[DFT-PBE] CaFeO2 in P4/mmm: largest atomic moment = 2.58 μB, magnetisation = 0.74 T, size of the spin polarisation at Fermi level = 64 %, lead of parallel spins over the best other order = 94 meV per magnetic atom
[r2SCAN+U] FeSn2F6 in P1: formation energy = -2.4 eV per atom